Si/Cu(100) (single adatom)
functional: r2SCAN+rVV10
adatom–Cu bond length (shortest) at the most stable site: 2.28 Å
zad − z_top(clean) at the lowest-energy site: 1.38 Å
q_Bader at the most stable adsorption site: 0.25 e
adatom local spin magnetic moment, magnitude, by Hirshfeld analysis at the energetically most favorable site: 0.00 μB